First-principles data

Be3HgTe4 [P-43m, cubic] | DFT-LDA | lowest optical phonon at the zone centre (negative if imaginary): 52.57 cm⁻¹ | birefringence (extraordinary less ordinary index): 0.000
CaZrN2 [R-3m, rhombohedral], at a pressure of 4 GPa | WC | lowest optical phonon at the zone centre (negative if imaginary): 164.0 cm⁻¹